{"compound": "Mg6TiO8", "space_group": "#225", "method": "r²SCANh", "theoretical smallest valence-to-conduction band separation at the same k-point [eV]": 5.19, "D_calc [g/cm3]": 3.60, "energy above the convex hull of competing phases [meV/atom]": 32}
{"compound": "Li3NbS4", "space_group": "#215", "method": "HSE", "theoretical smallest valence-to-conduction band separation at the same k-point [eV]": 4.08, "bandgap calculated with spin–orbit coupling (SOC) [eV]": 3.79}